Calculated properties

At the r2SCAN level, Se substituting for Cl in a sheet of Li2HfCl6 (1 in 24) shows an E_vac − E_CBM of 6.14 eV.
At the HSEsol level, Ta2WSn (Ama2) shows a density of states N(E) averaged over approximately EF ± 0.4 eV of 0.321 states/eV per atom.
At the r2SCAN level, a ZrCd3(111) slab (Pm-3m) (7.5 Å thick film) shows an average nearest-neighbour interatomic distance of 3.058 Å, a z_max − z_min of the slab's atomic positions of 5.074 Å and a shortest interatomic distance d_min of 3.036 Å.
According to r²SCAN-L, TiIrPt2 (P4/mmm) has a density of states N(E) averaged over approximately EF ± 0.4 eV of 0.527 states/eV per atom.